Simulation summary

At the r²SCAN level, orthorhombic Ba$_2$F$_6$Hg in Cmce, orthorhombic shows a V/N of 17.9 A^3/atom.

According to r²SCAN, monoclinic MoO$_6$Tl$_2$ in C2/c, monoclinic has a V/N of 13.2 A^3/atom.

At the r²SCAN level, monoclinic Co$_3$Cr$_5$P$_4$ in Pm, monoclinic shows a V/N of 11.8 A^3/atom.

At the r²SCAN level, hexagonal Nb$_6$Si in P6$_3$/mmc, hexagonal shows a V/N of 17.6 A^3/atom.